DFT results

When cubic Cs3TaS4 (space group I-43m, No. 217) is calculated with DFT-PBE, the total magnetic moment per atom is 0.00 Bohr magnetons per atom. We ran DFT-r2SCAN on tetragonal YbPt2Si2 (space group P4/nmm, No. 129) and found that its total magnetic moment per atom is 0.00 Bohr magnetons per atom. When Li2O3(O2) (space group Cm) is calculated with DFT-r2SCAN (remark: the magnetic order is undecided), the total magnetic moment per atom is 0.29 Bohr magnetons per atom. We ran DFT-HSE06 on monoclinic MgBe2H6 (space group C2/m, No. 12) and found that its total magnetic moment per atom is 0.00 Bohr magnetons per atom.